{"formula": "tetragonal SrPd2Bi2", "sg": "I4/mmm", "xc": "GGA-PBEsol", "calculated bandgap [eV]": 0.00, "measured": "SrPd2Bi2 (CaBe2Ge2 type, P4/nmm): band gap = 0 eV (a metal, no gap)"}
{"formula": "tetragonal ThSn2O4", "sg": "I4/mmm", "xc": "r2SCAN+rVV10", "calculated bandgap [eV]": 1.58}
{"formula": "rhombohedral NiAl6TiO12", "sg": "R3", "xc": "HSE", "calculated bandgap [eV]": 4.27}
{"formula": "NpB2", "sg": "P6/mmm", "xc": "r²SCAN", "calculated bandgap [eV]": 0.00}
{"formula": "monoclinic Bi3ScS6", "sg": "P2_1/c", "xc": "HSE", "calculated bandgap [eV]": 2.37}
{"formula": "tetragonal KYThTiO6", "sg": "P4/nmm", "xc": "HSE", "calculated bandgap [eV]": 3.27}
{"formula": "trigonal BaZnO2", "sg": "P3_121", "xc": "HSE", "calculated bandgap [eV]": 3.93}
{"formula": "trigonal Sr3Al3Ge2SbO14", "sg": "P321", "xc": "HSE", "calculated bandgap [eV]": 5.47}